DFT results

Task: estimate the rev-vdW-DF2 result for NbZr2HfSe8 (space group P2/m).
Answer: density 6.248 g/cm³, mean distance to the nearest neighbour 2.655 Å, lattice constant a 6.376 Å, lattice constant b 3.675 Å, lattice constant c 12.31 Å and β of the conventional cell 90.04 °